Simulation summary

At the r2SCAN level, the (010) surface of barium strontium chromium oxide (BaSrCrO4) (P2_1/m) (11.5 Å slab) shows a theoretical E_gap of 1.2 eV.

At the r2SCAN level, the (11-20) surface of FeCoPt intermetallic (P-6m2) (8.2 Å slab) shows a theoretical E_gap of 0.0 eV.

According to HSE06, potassium rubidium tin sulfide (KRbSn2S3) (R-3m) has a theoretical E_gap of 1.1 eV.

According to HSE06+D3(BJ), an atomically thin sheet of tin platinum sulfide (Sn3Pt2S10) (C2/m) (2 monolayers) has a theoretical E_gap of 2.3 eV.

At the HSE06+D3 level, HfZrTi2S8 (C2/m) shows a theoretical E_gap of 1.1 eV.

According to v2-sregTM, magnesium palladium arsenide (MgPd2As) (Cmcm) has a theoretical E_gap of 0.0 eV.

According to MS-PBEl, IrCo2Pt (P4/nmm) has a theoretical E_gap of 0.0 eV.

At the PBEsol+DMFT level, a (0001) film of Ru2Co5 (about 14 Å thick ({111} on the underlying cubic axes), with Ir for the outermost Ru) shows a theoretical E_gap of 0.0 eV.

According to HISS, the (10-10) surface of ZrNi2Sn intermetallic (P6_3/mmc) (11.0 Å slab) has a theoretical E_gap of 0.0 eV. Experimentally, bulk ZrNi2Sn (Heusler, Fm-3m) has a band gap of 0 eV (a metal, no gap).

At the WC level, Rh2CoSn intermetallic (I4/mmm) shows a theoretical E_gap of 0.0 eV.

At the optB88-vdW level, the (100) surface of potassium cadmium chloride (K2CdCl4) (C2/m) (17.2 Å slab) shows a theoretical E_gap of 3.6 eV.

According to r2SCAN+D3(BJ), TiNbO4 (Pmma) has a theoretical E_gap of 0.0 eV.

According to PBEsol+DMFT, KNaMnH6 (F-43m) has a theoretical E_gap of 2.7 eV.

According to PBEsol, the (010) surface of Y3Sn7 intermetallic (Cmmm) (13.1 Å slab) has a theoretical E_gap of 0.0 eV.

According to PBEsol+DMFT, the (100) surface of ruthenium niobium oxide (RuNbO4) (P-42_1m) (9.6 Å slab) has a theoretical E_gap of 0.0 eV.

At the HSE06 level, the (10-10) surface of yttrium nickel gallium silicide (Y3NiGa3Si2) (P-62m) (11.8 Å slab) shows a theoretical E_gap of 0.0 eV.

At the LDA+SOC level, the (100) surface of Np (P4/nmm) (11.4 Å film) shows a theoretical E_gap of 0.0 eV. Measurements on bulk Np (β, P4/nmm) find a band gap of 0 eV (metallic, no gap).

At the PBEsol level, Cu6InSn intermetallic (P-6m2) shows a theoretical E_gap of 0.0 eV.

At the HSE12s level, the (001) surface of tantalum iridium silicide (TaIrSi) (Pnma) (10.9 Å slab) shows a theoretical E_gap of 0.0 eV.

At the HSE06 level, scandium titanium nitride (Sc4TiN5) (I4/mmm) shows a theoretical E_gap of 0.0 eV.

At the HSE06 level, Mg2Zn8Se2Te5S3 (Pm) shows a theoretical E_gap of 1.8 eV.

At the r2SCAN level, NaKRbCs3As2 (P3m1) shows a theoretical E_gap of 0.3 eV.

At the GW (G0W0@r2SCAN) level, the (11-20) surface of lithium nitride (LiN3) (R-3m) (6.5 Å slab) (remark: doubtful) shows a theoretical E_gap of 8.3 eV.

At the HSE06 level, the (001) surface of Sc3Ir2Ga4 (C2/m) (13.9 Å film) shows a theoretical E_gap of 0.0 eV.

At the PBEsol level, hafnium zirconium molybdenum nitride (Hf2ZrMo3N6) (P-62m) shows a theoretical E_gap of 0.0 eV.

According to HSE06+D3(BJ), a (001)-cut slab of Se (~11 Å thick) has a theoretical E_gap of 0.0 eV.

At the PBEsol level, the (001) surface of calcium tungsten oxide (Ca2WO5) (C2) (10.7 Å slab) shows a theoretical E_gap of 3.3 eV.

At the HSE06 level, the (100) surface of AlInAsSb (Pmmn) (17.5 Å slab) shows a theoretical E_gap of 0.0 eV.

According to HSE06, the (11-20) surface of beryllium zinc selenide (BeZn3Se4) (R3m) (5.8 Å slab) has a theoretical E_gap of 3.0 eV.

At the HSE06 level, the (10-10) surface of hafnium arsenide (Hf2As) (P-62m) (18.7 Å slab) shows a theoretical E_gap of 0.0 eV.

At the r2SCAN+rVV10 level, BiSbSSeTe (C2/m) shows a theoretical E_gap of 0.0 eV.

At the vdW-DF2 level, the (11-20) surface of MgGa (P-6m2) (6.3 Å film) shows a theoretical E_gap of 0.0 eV.